Simulation summary

sphalerite-type ZnO with Sr occupying 16.7% of the cation sublattice, stress-free, one quasi-random Zn40Sr8O48 cell by r²SCAN+rVV10 (remark: not checked against measurements) → lattice constant a 4.675 Å
step Ti(C₂H₅)Br₃* + H* → TiBr₃* + C₂H₆* on the Al-terminated γ-TiAl(110) surface by rev-vdW-DF2 (remark: this method missed its lab check; a much lower path may exist) → activation barrier from the separately adsorbed reactants 1.35 eV
gas-phase dissociation AcOnBu⁻ (in loosely held pieces) → CH3CH2CH2CHOC(O)CH3 + H⁻, parent molecule: butyl acetate by ωB97M-V//ωB97X-D3(BJ) (remark: not checked against measurements; the ion is at best metastable) → dissociation energy at 0 K 3.12 eV
Zn in place of one Co atom 0.1 Å below the Co/Si-terminated CoSi(100) surface by BEEF-vdW on rescaled rev-vdW-DF2 geometries (remark: the same calculation in rev-vdW-DF2 missed its lab check on pure metals; the clean slab may be magnetic) → substitution energy (Zn taken from solid Zn, Co returned to ferromagnetic solid Co) 0.51 eV
low-density a-InGaZnO₄ (ρ = 4.75 g/cm³), In atom (bonded to 5 O; 2.29 Å from the defect) at an O vacancy (charge +2; the missing O was bonded to 1 In, 1 Ga and 1 Zn; nearest metals Zn at 1.7 Å, In at 2.3 Å, Ga at 2.3 Å, Ga at 3.3 Å and Zn at 3.5 Å) by r2SCAN (remark: such values missed their lab check, which had only other elements; a learned potential made the glass) → quadrupole coupling C_Q of ¹¹⁵In 295 MHz, field-gradient asymmetry η 0.39
gaseous Rh(acac)(C2H4), name: (acetylacetonato)(ethylene)rhodium by ωB97M-V//ωB97X-D3(BJ) → change in the cation's energy on relaxing from the neutral's geometry -0.21 eV, change in the anion's energy on relaxing from the neutral's geometry -0.57 eV
a free-standing (101) film of 12 cation layers cut from polar orthorhombic (Pca21) HfO2, polar axis c, with 1 × (F⁻ added on the positive face and O replaced by F on the negative face) per 36 Å² cell by r²SCAN+rVV10 (remark: not checked against measurements) → mean cation Bader charge in cation layer 1 (counted from the polarization's positive face) 2.61 e, mean cation Bader charge in cation layer 2 (counted from the polarization's positive face) 2.65 e, mean cation Bader charge in cation layer 3 (counted from the polarization's positive face) 2.67 e, mean cation Bader charge in cation layer 4 (counted from the polarization's positive face) 2.66 e, mean cation Bader charge in cation layer 5 (counted from the polarization's positive face) 2.66 e, mean cation Bader charge in cation layer 6 (counted from the polarization's positive face) 2.66 e
gaseous MoF2Cl, name: chlorodifluoromolybdenum by PBE0-D3(BJ)//ωB97X-D3(BJ) (remark: not checked against measurements) → vertical ionization energy 9.65 eV, adiabatic ionization energy 9.24 eV, vertical electron affinity 1.09 eV, adiabatic electron affinity 1.65 eV, anion vertical detachment energy 2.66 eV
hafnon (HfO₄Si), Si(Hf) defect, charge -2, atom: O with 2 Si at 1.63 to 1.91 Å and 1 Hf at 2.22 Å, 1.9 Å from the defect by PBEsol ΔSCF on r²SCAN geometries (remark: such values missed their lab check) → core-level O 1s binding-energy shift (relative to the perfect crystal) -0.57 eV
MoO2Cl2 adsorbed on bare Pt(111), coverage 0.94 per nm², intact by rev-vdW-DF2 (remark: partly dissociated, with a bond stretched by over 18%) → shortest bond from adsorbate Mo to surface Pt 2.50 Å
amorphous In-Ga-Zn-O (In:Ga:Zn = 1:3:6), O atom (bonded to 2 Ga and 1 Zn at 1.79 to 2.34 Å), defect-free, quenched sample 2 by HSE06 on r²SCAN geometries (remark: such values missed their lab check; a learned potential made the glass) → quadrupole coupling C_Q of ¹⁷O 4.93 MHz
an adlayer of CH on Mo(110), 1.12 nm² cell by RPBE//rev-vdW-DF2 → mean formation energy per adsorbate (0.9 per nm², against CH4(g) and H2(g)) 0.54 eV, mean formation energy per adsorbate (3.6 per nm², against CH4(g) and H2(g)) 0.48 eV, mean formation energy per adsorbate (5.3 per nm², against CH4(g) and H2(g)) 0.69 eV, mean formation energy per adsorbate (7.1 per nm², against CH4(g) and H2(g)) 0.79 eV, mean formation energy per adsorbate (8.9 per nm², against CH4(g) and H2(g)) 0.96 eV, mean formation energy per adsorbate (10.7 per nm², against CH4(g) and H2(g)) 1.11 eV
gas-phase dissociative attachment (e + Ti(SH)₃ → SH + Ti(SH)₂⁻) by ωB97M-V//ωB97X-D3(BJ) (remark: not checked against measurements; a ground state's spin is unsure) → thermochemical threshold energy at 0 K 1.89 eV
OZn, Mg(Zn)-V(Zn), charge -1, spin 1/2, about Cs symmetry, nucleus: Zn with 4 O at 1.96 to 1.98 Å, 3.55 Å from the atom with the most spin by r²SCAN on HSE06 geometries → quadrupole coupling eQVzz/h of ⁶⁷Zn -1.11 MHz, net spin on the atom (in its Voronoi cell) 0.001 electrons
isolated neutral Li–C atom pair, lowest electronic state found by scalar-relativistic r²SCAN → highest occupied orbital energy (1.2 Å apart) -4.05 eV, highest occupied orbital energy (1.3 Å apart) -4.43 eV, highest occupied orbital energy (1.4 Å apart) -4.65 eV, highest occupied orbital energy (1.5 Å apart) -4.78 eV
Hf₂Si₂O₅N₂ in non-crystalline form, reaction Si-O + H2O → Si-OH + H-O of one molecule with one Si-O bond, at one 1.59 Å bond picked as typical, with the attacked Si bonded to 4 O, and the leaving O to 1 Si and 1 Hf at an angle of 129° to the bond by r²SCAN on r²SCAN+rVV10 geometries (remark: the same calculation in r2SCAN+rVV10 missed its lab check on reaction energies; a learned potential made the glass; other bonds change too; the search is unsure in glasses with a metal; the attacked bond doesn't fully break) → reaction energy (from the free gas and the empty glass, negative if favourable) 0.38 eV
unsupported (112) nanosheet comprising 8 cationic layers of t-Hf₀.₅Zr₀.₅O₂ (P42/nmc), indexed on a 3.6 × 3.6 × 5.2 Å cell, Hf and Zr in alternate planes, with 3 HCl taken up on each face per 37 Å² cell by LDA on r²SCAN+rVV10 geometries (remark: not checked against measurements; it may have no barrier to the lower form; sensitive to the arrangement of H; only metastable) → magnitude of the difference between its faces' vacuum levels 0.02 eV
H-covered Ge(110), reaction SiH2Cl2(g) + H* → SiHCl2* + H2(g) (exchange with a surface group; the two bonds swap partners) at a surface Ge atom, 1.36 nm² cell by transition-state theory on ωB97M-V//r²SCAN+rVV10 (remark: not checked against measurements) → log10 of the rate of crossing the barrier in s⁻¹ (from the gas at 1 Torr, per free site, 300 °C) -18.2, log10 of the rate of crossing the barrier in s⁻¹ (from the gas at 1 Torr, per free site, 400 °C) -15.2, log10 of the rate of crossing the barrier in s⁻¹ (from the gas at 1 Torr, per free site, 500 °C) -13.0, log10 of the rate constant of crossing the barrier in s⁻¹ (from the adsorbed state, 300 °C) -9.5, log10 of the rate constant of crossing the barrier in s⁻¹ (from the adsorbed state, 400 °C) -6.3, log10 of the rate constant of crossing the barrier in s⁻¹ (from the adsorbed state, 500 °C) -3.9
InSb (space group F-43m), Zr on In's site at the intrinsic stacking fault on (111), charge +1 by r²SCAN (VASP) (remark: not checked against measurements; uncertain by about 0.005 eV from the potential step across the fault) → segregation energy (on the site nearest the fault plane, negative if bound, from the side of the polar fault on which the guest's energy is lower) -0.113 eV
clean (0001) surface of ruthenium, O atom (bonded to H and C) of intact adsorbed tBuCOOH, coverage 0.99 per nm² by r²SCAN ΔSCF on r²SCAN+rVV10 geometries (remark: not checked against measurements) → core-level O 1s binding-energy shift (relative to O bonded to H and C in gaseous tBuCOOH, after adding the adsorbate-free surface's work function) -1.60 eV, initial-state part of the O 1s shift (relative to O bonded to H and C in gaseous tBuCOOH, after adding the adsorbate-free surface's work function) 1.36 eV, final-state (screening) part of the O 1s shift (relative to O bonded to H and C in gaseous tBuCOOH, after adding the adsorbate-free surface's work function) -2.96 eV
gaseous IrBr4, name: iridium tetrabromide by ωB97M-V without VV10//ωB97X-D3(BJ) (remark: not checked against measurements; a ground state's spin is unsure) → mean static electronic polarizability 20.9 Å³
zinc-blende BN, Hᵢ defect, in the lowest form on its migration path by r2SCAN (remark: not checked against measurements) → relaxation volume (charge -1, Fermi level at the valence band top) 4.7 Å³, relaxation volume (charge -1, Fermi level at the conduction band bottom) 4.1 Å³
gaseous MoSF4, name: tetrafluorosulfidomolybdenum by ωB97M-V without VV10//ωB97X-D3(BJ) → dipole moment 1.90 D
surface pair a-Si₃N₄ (NH₂ at 4.3 nm⁻², NH at 4.3 nm⁻²) versus a-SiO₂ (OH at 4.1 nm⁻²), initial uptake of (cyclopentadienyl)trimethoxohafnium with no inhibitor, precursor at 10 Pa by transition-state theory on rev-vdW-DF2//r²SCAN+rVV10 (no better than guessing on published processes) (remark: this method missed its lab check on sticking probabilities; first steps on ideal surfaces, not a film's selectivity; one patch of a glass that a learned potential made; the slab has a lower form; this approach missed its lab check on selectivity) → log10 of the uptake rate on Si3N4 over that on SiO2 (150 °C) -5.4, log10 of the uptake rate on Si3N4 over that on SiO2 (250 °C) -5.7, log10 of the uptake rate on Si3N4 over that on SiO2 (350 °C) -4.9